Simulation summary

Crystal  Symmetry  experimental value  Theory  Result
Sb2Se5Sn2  P-3m1  -  r2SCAN+rVV10  volumetric mass density 5.98 g/cm3; decomposition energy (negative if stable) 30 meV per atom; cohesive energy per atom 3.24 eV per atom
BiGe4Te5  Immm  -  r2SCAN+rVV10  volumetric mass density 6.83 g/cm3; decomposition energy (negative if stable) 122 meV per atom; cohesive energy per atom 3.11 eV per atom; DOS at the Fermi level 0.36 per eV per atom
grumiplucite (Bi2HgS4)  -  density = 7 g/cm³ (grumiplucite, calculated from X-ray cell)  r2SCAN+rVV10  volumetric mass density 6.99 g/cm3; decomposition energy (negative if stable) -11 meV per atom; cohesive energy per atom 3.00 eV per atom
Mo31S64Si  P-6m2  -  r2SCAN+rVV10  volumetric mass density 4.84 g/cm3; decomposition energy (negative if stable) 37 meV per atom; cohesive energy per atom 4.99 eV per atom
Ba3O4P2Se4  P-1  -  DFT-r2SCAN  volumetric mass density 4.72 g/cm3; decomposition energy (negative if stable) -1 meV per atom; cohesive energy per atom 4.87 eV per atom
In23PtSc8  P4/mmm  -  DFT-r2SCAN  volumetric mass density 7.49 g/cm3; decomposition energy (negative if stable) 14 meV per atom; cohesive energy per atom 3.34 eV per atom; DOS at the Fermi level 0.35 per eV per atom
N2TiV  P4/mmm  -  DFT-r2SCAN  volumetric mass density 5.67 g/cm3; decomposition energy (negative if stable) 25 meV per atom; cohesive energy per atom 6.36 eV per atom; DOS at the Fermi level 0.34 per eV per atom
ordered In1.5Ga0.5O3  Ia-3  -  DFT-r2SCAN  volumetric mass density 6.90 g/cm3; decomposition energy (negative if stable) 37 meV per atom; cohesive energy per atom 4.56 eV per atom
AuHf8Zr7O32  P1  -  DFT-r2SCAN  volumetric mass density 8.51 g/cm3; decomposition energy (negative if stable) 52 meV per atom; cohesive energy per atom 7.35 eV per atom
Cr3Cu2S8Ta  R-3m  -  DFT-r2SCAN  volumetric mass density 4.86 g/cm3; decomposition energy (negative if stable) -29 meV per atom; cohesive energy per atom 4.51 eV per atom
BNbW  Cmcm  -  DFT-r2SCAN  volumetric mass density 12.33 g/cm3; decomposition energy (negative if stable) 18 meV per atom; cohesive energy per atom 7.42 eV per atom; DOS at the Fermi level 0.30 per eV per atom
Sc6Ru7Al16  Fm-3m  -  DFT-PBEsol  volumetric mass density 5.06 g/cm3; decomposition energy (negative if stable) 9 meV per atom; DOS at the Fermi level 0.61 per eV per atom
Pt6SmZr  P4/mmm  -  DFT-r2SCAN  volumetric mass density 17.26 g/cm3; decomposition energy (negative if stable) -7 meV per atom; DOS at the Fermi level 0.40 per eV per atom
Hf5N4Sc  C2/m  -  r2SCAN+rVV10  volumetric mass density 12.00 g/cm3; decomposition energy (negative if stable) 78 meV per atom; cohesive energy per atom 7.34 eV per atom; DOS at the Fermi level 0.33 per eV per atom
Zr4Al2S  C2/m  -  DFT-r2SCAN  volumetric mass density 5.34 g/cm3; decomposition energy (negative if stable) 41 meV per atom; cohesive energy per atom 5.53 eV per atom; DOS at the Fermi level 0.63 per eV per atom
CuHf4N3  R-3m  -  DFT-r2SCAN  volumetric mass density 12.91 g/cm3; decomposition energy (negative if stable) 85 meV per atom; cohesive energy per atom 6.88 eV per atom; DOS at the Fermi level 0.25 per eV per atom
sodium bismuth sulfide  R-3m  -  DFT-r2SCAN  volumetric mass density 5.14 g/cm3; decomposition energy (negative if stable) -95 meV per atom; cohesive energy per atom 3.20 eV per atom
Co11Ga24Zn  I4/mmm  -  DFT-r2SCAN  volumetric mass density 7.41 g/cm3; decomposition energy (negative if stable) 37 meV per atom; cohesive energy per atom 3.54 eV per atom; DOS at the Fermi level 0.48 per eV per atom
IORb4  Cmcm  -  r2SCAN+rVV10  volumetric mass density 3.10 g/cm3; decomposition energy (negative if stable) 27 meV per atom; cohesive energy per atom 2.41 eV per atom; DOS at the Fermi level 0.19 per eV per atom
MgMo2O4  I-4m2  -  DFT-r2SCAN  volumetric mass density 6.23 g/cm3; decomposition energy (negative if stable) 154 meV per atom; cohesive energy per atom 5.58 eV per atom
Al3Fe8  R-3m  -  DFT-PBEsol  volumetric mass density 6.93 g/cm3; decomposition energy (negative if stable) 16 meV per atom; DOS at the Fermi level 0.74 per eV per atom
AsDy4Te3  Cmmm  -  r2SCAN+rVV10  volumetric mass density 8.36 g/cm3; decomposition energy (negative if stable) 12 meV per atom; DOS at the Fermi level 0.39 per eV per atom
Ba7IrO36Ti20  P1  -  r2SCAN+U  volumetric mass density 5.58 g/cm3; decomposition energy (negative if stable) 173 meV per atom
Zr6NiAl2  P-62m  -  DFT-r2SCAN  volumetric mass density 6.00 g/cm3; decomposition energy (negative if stable) 6 meV per atom; cohesive energy per atom 5.48 eV per atom; DOS at the Fermi level 1.10 per eV per atom
Bi15IrLu16O48  R3  -  DFT-r2SCAN  volumetric mass density 9.55 g/cm3; decomposition energy (negative if stable) 65 meV per atom; cohesive energy per atom 5.58 eV per atom
CuPtS2Sb  Pnma  -  r2SCAN+rVV10  volumetric mass density 7.65 g/cm3; decomposition energy (negative if stable) 87 meV per atom; cohesive energy per atom 4.21 eV per atom; DOS at the Fermi level 0.20 per eV per atom
SrAg  Pnma  SrAg (orthorhombic, Pnma): density = 5.13 g/cm³ (X-ray diffraction)  r2SCAN+rVV10  volumetric mass density 5.25 g/cm3; decomposition energy (negative if stable) -32 meV per atom; cohesive energy per atom 2.82 eV per atom; DOS at the Fermi level 0.52 per eV per atom
CeNi  Cmcm  -  DFT-r2SCAN  volumetric mass density 8.05 g/cm3; cohesive energy per atom 4.58 eV per atom; DOS at the Fermi level 1.927 per eV per atom
Co3Mn2Si  P-3m1  -  DFT-r2SCAN  volumetric mass density 7.87 g/cm3; decomposition energy (negative if stable) 21 meV per atom; cohesive energy per atom 4.59 eV per atom; DOS at the Fermi level 0.42 per eV per atom
La3AgSnS7  P63  density = 5.158 g/cm³ (hexagonal, calculated from lattice parameters)  DFT-r2SCAN  volumetric mass density 5.01 g/cm3; decomposition energy (negative if stable) -16 meV per atom; cohesive energy per atom 4.96 eV per atom
La3PtSn3  Pmmn  -  DFT-r2SCAN  volumetric mass density 7.71 g/cm3; decomposition energy (negative if stable) 97 meV per atom; cohesive energy per atom 4.82 eV per atom; DOS at the Fermi level 0.83 per eV per atom
BTb  Cmcm  -  r2SCAN+rVV10  volumetric mass density 7.71 g/cm3; decomposition energy (negative if stable) 6 meV per atom; DOS at the Fermi level 0.62 per eV per atom